Calculated properties

Formula  Symmetry  Functional  Result
PoTeSe4  C2  r2SCAN+D3(BJ)  mean distance from Te to its 2 nearest neighbours 2.644 Å; mean distance from Po to its 2 nearest neighbours 2.741 Å
In2AlGaTe4  Cm  HSE  mean distance from Te to its 2 nearest neighbours 2.636 Å